Simulation summary

Compound & Functional & Remark & Allen-Feldman thermal conductivity (600 K) [W/(m K)] \\
\hline
amorphous HfO$_{2}$–BaO–SiO$_{2}$–Al$_{2}$O$_{3}$ (46.1 mol% HfO$_{2}$, 28.3 mol% BaO, 20.9 mol% SiO$_{2}$, 4.7 mol% Al$_{2}$O$_{3}$) & r²SCAN+rVV10 & a learned potential made the glass; this method failed its lab check; its conductivities tend to be low & 0.613 \\